First-principles data

| crystal | symmetry | method | lowest optical phonon at the zone centre (negative if imaginary) [cm⁻¹] |
|---|---|---|---|
| Zn₄SnSe₅ | I4/mmm, tetragonal | PET-OMat-S (machine-learned potential) | -83.89 |